Simulation summary

When ScNiSn2 (Cmcm) is calculated with DFT-r2SCAN, the average Sc Bader charge is 1.54 e, the average Ni Bader charge is -0.80 e and the average Sn Bader charge is -0.37 e.

We ran DFT-r2SCAN on trigonal Au10Mg6Zn (P-31m) and found that its average Mg Bader charge is 1.63 e, its average Au Bader charge is -1.01 e and its average Zn Bader charge is 0.36 e.

We ran DFT-r2SCAN on rhombohedral Pt8Sr3Y (R3m) and found that its average Sr Bader charge is 1.36 e, its average Y Bader charge is 1.82 e and its average Pt Bader charge is -0.74 e.

We ran DFT-r2SCAN on tetragonal BIrRu2Zr (P4/mmm) and found that its average Zr Bader charge is 1.84 e, its average Ru Bader charge is -0.38 e, its average Ir Bader charge is -0.95 e and its average B Bader charge is -0.13 e.